First-principles data

- PdSmKO<sub>3</sub>(100) surface (space group No. 12), 6.3 Å thick film: PBEsol largest spin moment on one atom 5.099 μB
- CsAgCdTe2 (space group I-4m2): PET-OMAD-S (machine-learned potential) lowest optical phonon at the zone centre (negative if imaginary) 30.13 cm⁻¹
- SnTi<sub>3</sub>H (space group No. 221): r2SCAN lattice constant a 4.161 Å
- MoVAs<sub>4</sub>(010) surface (space group No. 8), 9.8 Å thick film: LDA work function 4.77 eV